Simulation summary

Compound	Space group	Case	Method	Remark	Result	experiment
Os₃Sc₃Ge₂Si	P-62m, hexagonal	-	WC	-	electronic density of states near the Fermi level (within about 0.2 eV) 0.249 states/eV per atom	-
BaLaAuS3	Cmcm	-	LDA	doubtful: it includes the strain energy of another functional's geometry	enthalpy of formation -1.8 eV/atom	-
3R delafossite CuYO₂	-	-	HSE06	-	calculated energy band gap 3.9 eV	CuYO2 (phase not stated): optical gap 3.5 eV
Ag₃ScAs₂O₈	C2/m, monoclinic	2 GPa	HSE06	doubtful: two programs disagree under PBEsol	calculated energy band gap 2.7 eV	-